{"formula": "HfVO4", "sg": "Cmmm", "xc": "GGA-PBE", "atomic volume [A^3/atom]": 11.4}